Calculated properties

Task: estimate the r2SCAN on r2SCAN+rVV10 geometries result for a surface Co atom (bonded to 9 Co, and to C of the adsorbate; 0.1 Å above the adsorbate-free surface's top heavy atom; one of 6 alike) beside reacted AlMe3 (split into CH3Al (on Co) and 2 × CH3 (on Co)) on pristine cobalt (0001) substrate (1.19 nm⁻² coverage) (remark: other products may be lower).
Answer: net Bader charge of the cobalt atom in the ground state 0.11 e, Bader charge of Co with the core hole (hole charge included) 0.00 e, site-resolved Co spin moment in the electronic ground state 1.80 μB and local spin moment of Co in the presence of the core hole 0.48 μB

Task: estimate the r2SCAN on r2SCAN+rVV10 geometries result for a Co atom (in C5H5Co; bonded to 5 C, and to 3 Si of the surface) of the adsorbed product of the step Si-H* + CoCp2 → Si-Co(C5H5)* + CpH on 2×1-reconstructed Si(100) slab with both atoms of every dimer singly H-terminated (0.85 nm⁻² coverage) (remark: the product may have lower forms).
Answer: net Bader charge of the cobalt atom in the ground state 0.06 e, Bader charge of Co with the core hole (hole charge included) 0.03 e, site-resolved Co spin moment in the electronic ground state 0.98 μB, local spin moment of Co in the presence of the core hole 0.34 μB and screening electrons gained by the adsorbate with the core hole (Bader count, which overstates charge transfer) 0.72

Task: estimate the r2SCAN meta-GGA result for Co_W at the (110) stacking fault in WSi2 (tungsten silicide) [#139] (displacement vector 1/4[1-11]).
Answer: QTAIM charge of Co in the site adjacent to the fault plane -0.23 e, nearest-neighbour distance of Co at the site closest to the fault plane 2.348 Å, QTAIM charge of Co at a site remote from the fault 0.01 e, dNN(Co) far from the fault 2.584 Å and defect relaxation volume away from the fault, in the bulk-like region -2.8 Å^3

Q: What does r2SCAN meta-GGA give for CoSi2 [Fm-3m] (fluorite-type structure)?
A: The Bader charge of Co (on the site beside 8 Si) is -1.22 e and the Bader charge of Si (on the site beside 4 Co and 6 Si) is 0.61 e.

Task: estimate the r2SCAN+rVV10 result for lone Co atom on a substrate-free pristine 1H-WS2 single layer (at its adsorption site).
Answer: QTAIM charge of Co 0.50 e, Co magnetic moment (Hirshfeld) 1.13 μB, spin moment of the whole cell (N↑ − N↓) 1 μB, minimum Co–S separation 2.09 Å and minimum Co–W separation 2.54 Å

Task: estimate the r2SCAN+rVV10 result for one Co atom on free-standing monolayer h-BN with a four-atom hole (one N and its three neighbours) whose 6 rim atoms each carry one H (where it lands).
Answer: QTAIM charge of Co 0.11 e, Co magnetic moment (Hirshfeld) 2.75 μB, spin moment of the whole cell (N↑ − N↓) 3 μB, minimum Co–B separation 2.24 Å and minimum Co–N separation 2.32 Å

Task: estimate the r2SCAN meta-GGA result for Co diffusion via vacancies in MoP (molybdenum monophosphide) [#187] (on the P sublattice, in a pair with one P vacancy).
Answer: Bader charge on Co at the saddle point -0.15 e, Co magnetic moment at the saddle point 1.86 μB, defect relaxation volume in the saddle-point configuration -1.7 Å^3, closest Co-Mo contact in the saddle-point configuration 2.52 Å and closest Co-P contact in the saddle-point configuration 3.13 Å

Q: What does r2SCAN on r2SCAN+rVV10 geometries give for a Co atom (bonded to 7 C) of intact adsorbed CoCp(CO)2 on Mo(110), with half a layer of O in threefold hollows (2×1) (coverage 0.89 per nm²)?
A: The net Bader charge of the cobalt atom in the ground state is 0.63 e, the Bader charge of Co with the core hole (hole charge included) is 0.46 e and the screening electrons gained by the adsorbate with the core hole (Bader count, which overstates charge transfer) is 1.00.